DFT results

InAlSb$_2$ (R3m, rhombohedral) | SevenNet-0 (machine-learned potential) | formation energy from the elements: -0.14 eV atom⁻¹
Pt8GeSi7 (Pm) | PET-MAD-S 1.6 (machine-learned potential) | formation energy from the elements: -0.66 eV atom⁻¹
InN | PBE | formation energy from the elements: 0.08 eV atom⁻¹; vs experiment: formation enthalpy = -4.2 kcal/mol (298 K)
AlN | PBE+D4 (remark: doubtful: it includes the strain energy of another functional's geometry) | formation energy from the elements: -1.56 eV atom⁻¹; vs experiment: formation enthalpy = -318.6 kJ/mol (hexagonal)
Bi$_5$SbSeTe$_8$ (Cm, monoclinic), two-dimensional (2D) nanosheet, thickness 1 layer | PBE+D3 (remark: doubtful: it includes the strain energy of another functional's geometry) | formation energy from the elements: -0.16 eV atom⁻¹
Sr$_3$CaHg$_2$Sn$_2$ (P-4m2, tetragonal) | PET-MAD-S 1.6 (machine-learned potential) | formation energy from the elements: -0.74 eV atom⁻¹
CdHgTe2 (P3m1) | PBEsol | formation energy from the elements: -0.24 eV atom⁻¹
CdZnTe2 (P3m1) | PBE+D4 (remark: doubtful: it includes the strain energy of another functional's geometry) | formation energy from the elements: -0.36 eV atom⁻¹
InGa$_5$AsSb$_5$ (Cm, monoclinic) | LAK (remark: doubtful: it includes the strain energy of another functional's geometry) | formation energy from the elements: -0.28 eV atom⁻¹
GeBi2SeTe3 (R3m), sheet, 1 layer | rev-vdW-DF2 | formation energy from the elements: -0.18 eV atom⁻¹
Mg2ZnCdCl8 (P-1) | optB86b-vdW (remark: doubtful: it includes the strain energy of another functional's geometry) | formation energy from the elements: -1.67 eV atom⁻¹
Ge$_3$Sn$_3$N$_8$ (Pm, monoclinic) | PBE+D2 (remark: doubtful: it includes the strain energy of another functional's geometry) | formation energy from the elements: 0.09 eV atom⁻¹
L21 TiAlRu$_2$ | PBE (remark: doubtful: it includes the strain energy of another functional's geometry) | formation energy from the elements: -0.73 eV atom⁻¹
LiBiO$_3$ (R-3c, rhombohedral) | r2SCAN (remark: doubtful: it includes the strain energy of another functional's geometry) | formation energy from the elements: -1.34 eV atom⁻¹
InGa$_3$SbP$_3$ (R3m, rhombohedral) | LDA | formation energy from the elements: -0.23 eV atom⁻¹
PdNiGeSi (Pmm2, orthorhombic) | MACE-MPA-0 (machine-learned potential) | formation energy from the elements: -0.31 eV atom⁻¹
FeGe$_2$TaO$_6$ (Fm-3m, cubic) | r2SCAN (remark: doubtful: it includes the strain energy of another functional's geometry) | formation energy from the elements: -1.48 eV atom⁻¹
alpha-CTa$_2$ | PBE (remark: doubtful: it includes the strain energy of another functional's geometry) | formation energy from the elements: -0.64 eV atom⁻¹; vs experiment: formation enthalpy = -51 kcal/mol (298 K)
Tl2Ga2Se2TeS (Fmm2) | PBE (remark: doubtful: it includes the strain energy of another functional's geometry) | formation energy from the elements: -0.49 eV atom⁻¹
Ga$_4$As$_3$P (P-43m, cubic) | PBE | formation energy from the elements: -0.36 eV atom⁻¹
In$_3$GaN$_4$ (Cm, monoclinic) | r2SCAN (remark: doubtful: it includes the strain energy of another functional's geometry) | formation energy from the elements: -0.18 eV atom⁻¹
Ca$_2$Mn$_3$O$_8$ (C2/m, monoclinic) | r2SCAN (remark: not the ground state; doubtful: it includes the strain energy of another functional's geometry) | formation energy from the elements: -2.53 eV atom⁻¹
HgZn$_4$Se$_3$Te$_2$ (R3m, rhombohedral) | r2SCAN | formation energy from the elements: -0.60 eV atom⁻¹
Mg$_2$TiSn$_3$O$_{10}$ (Cm, monoclinic) | PBEsol (remark: doubtful: it includes the strain energy of another functional's geometry) | formation energy from the elements: -2.25 eV atom⁻¹